ωB97M-V//PBE0-D3(BJ) gives the gas-phase reaction Ca(dmap)2 + H2O → Ca(OH)(dmap) + Hdmap (dmap: 1-dimethylamino-2-propoxo) (remark: not checked against measurements; the saddle lies below the separated products; the reactants first form a complex; the barrier from the reactants' complex may be much higher) a Gibbs free energy of activation at 500 K and 1 bar (one step, relative to separated reactants) of -15 kJ mol⁻¹ and a Gibbs free energy of activation at 700 K and 1 bar (one step, relative to separated reactants) of 18 kJ mol⁻¹.